## low-cristobalite SiO2(101) (single-silanol coverage: 4.9 nm⁻²), band of the bend of OH bonded to Ru and Si (one mode per cell) at the reacting site before the step O-Ru(C5H5)* + H2O + H2O → O-Ru(OH)* + CpH + H2O (earlier: RuCp2 binds at O-H and loses Cp as CpH), cell area 1.6 nm²
rev-vdW-DF2 results
remark: such values missed their lab check in r2SCAN+rVV10
band position (harmonic approximation): 956 cm⁻¹